First-principles data

| compound | space group | case | theory | remark | total spin moment per cell [μ_B] | largest on-site spin moment [μ_B] |
|---|---|---|---|---|---|---|
| Sb4Te3 | R-3m | substitutional Ta impurity at the Sb site (TaSb) (6-fold site), substitution level 1/16 | HSE06 | doubtful: the moment doesn't fit the electron count, so bands are partly filled on this k-mesh | 2.251 | 1.366 |